Calculated properties

* SrTiO3 in R3c: the study of doping limits (r2SCAN, against HSE06's band edges) E_CBM − E_pin for n-type doping -1.09 eV, p-type pinning level E_pin − E_VBM 1.14 eV
* orthorhombic Pb27Sn8ReTe36 in Amm2: r2SCAN+rVV10 ΔH_f -0.38 eV atom⁻¹
* (0001)-oriented rhombohedral YZr4Ru5 surface in R-3m: DFT-r2SCAN work function 2.97 eV
* orthorhombic CuTaS3 in Pnma: r2SCAN+rVV10 incompressibility 55 GPa
* tetragonal CsNaTe in P4/nmm: DD-RSH-CAM calculated electronic band gap from the dielectric-dependent range-separated hybrid DD-RSH-CAM 3.99 eV
* (101)-oriented monoclinic Ba2SiSe2S2 surface in P2_1/m: r2SCAN+rVV10 specific surface energy 0.46 J/m2
* tetragonal Re2FeGe5 in P-4n2: DFT-r2SCAN crystallographic density D_x 11.12 g/cc, decomposition energy (negative if stable) 138 meV per atom, cohesive energy 4.77 eV atom⁻¹
* kesterite CZTSe in I-4, Vac(Se)[0] defect, Se-rich regime: DFT-r2SCAN energy of formation 1.97 eV